Within r2SCAN meta-GGA, K3VO3S in P21/m is found to have a highest polar longitudinal frequency of 926 cm-1.
calcium magnesium silicide (CaMgSi) in Pnma (at 600 K) was studied in r2SCAN meta-GGA, where its lattice thermal conductivity within one 100 nm grain (a) equals 2.4 W/(m K), its lattice thermal conductivity within one 100 nm grain (b) equals 2.5 W/(m K) and its lattice thermal conductivity within one 100 nm grain (c) equals 2.4 W/(m K).